{"compound": "LaPdAs", "space_group": "P63/mmc, No. 194", "method": "DFT (PBEsol)", "D(E) averaged from about 0.2 eV below to about 0.2 eV above EF [states/eV per atom]": 0.464}
{"compound": "L12 Fe3Ni", "space_group": "Pm-3m", "method": "DFT (PBEsol)", "D(E) averaged from about 0.2 eV below to about 0.2 eV above EF [states/eV per atom]": 1.448, "average Fermi velocity [10⁵ m/s]": 2.454, "near-EF spin polarization [%]": 12.69, "largest atomic spin magnetic moment [Bohr magnetons]": 1.924}
{"compound": "PuSbTe (100)", "space_group": "P4/nmm, No. 129", "system": "film thickness 4.3 Å", "method": "DFT (PBEsol)", "D(E) averaged from about 0.2 eV below to about 0.2 eV above EF [states/eV per atom]": 3.642, "near-EF spin polarization [%]": 94.73, "largest atomic spin magnetic moment [Bohr magnetons]": 4.919}
{"compound": "Ti3Ir2Zn3 (10-10)", "space_group": "P-62m, No. 189", "system": "film thickness 6.0 Å", "method": "r2SCAN+SOC", "D(E) averaged from about 0.2 eV below to about 0.2 eV above EF [states/eV per atom]": 0.729}
{"compound": "SrPd5Bi2 (001)", "space_group": "Immm, No. 71", "system": "film thickness 17.2 Å", "method": "optB86b-vdW", "D(E) averaged from about 0.2 eV below to about 0.2 eV above EF [states/eV per atom]": 0.663}
{"compound": "Pd5NiGeSi2 (010)", "space_group": "Amm2, No. 38", "system": "film thickness 5.6 Å", "method": "hybrid DFT (HSE06)", "D(E) averaged from about 0.2 eV below to about 0.2 eV above EF [states/eV per atom]": 0.225}
{"compound": "CaPd4In2", "space_group": "I4/mcm", "system": "(101) surface, 11.6 Å film", "method": "HISS", "D(E) averaged from about 0.2 eV below to about 0.2 eV above EF [states/eV per atom]": 0.339}
{"compound": "Zr2SeTe3", "space_group": "P-3m1", "system": "sheet, 3 layers", "method": "MS-B86bl", "D(E) averaged from about 0.2 eV below to about 0.2 eV above EF [states/eV per atom]": 0.176}
{"compound": "RuRh3", "space_group": "P4/mmm", "system": "(110) surface, 5.7 Å film", "method": "DFT (r2SCAN)", "D(E) averaged from about 0.2 eV below to about 0.2 eV above EF [states/eV per atom]": 1.413}
{"compound": "Sc2SiSe", "space_group": "Cmcm", "system": "(001) surface, 3.7 Å film", "method": "DFT (PBEsol)", "D(E) averaged from about 0.2 eV below to about 0.2 eV above EF [states/eV per atom]": 1.154}
{"compound": "Mn2Ga2Sn (0001)", "space_group": "P-3m1, No. 164", "system": "film thickness 9.9 Å", "method": "DFT (PBEsol)", "D(E) averaged from about 0.2 eV below to about 0.2 eV above EF [states/eV per atom]": 0.841, "near-EF spin polarization [%]": -37.79, "largest atomic spin magnetic moment [Bohr magnetons]": 2.714}
{"compound": "Pd3Ag2Sn", "space_group": "P2/m", "system": "(001) surface, 13.9 Å film", "method": "DFT (r2SCAN)", "D(E) averaged from about 0.2 eV below to about 0.2 eV above EF [states/eV per atom]": 0.356}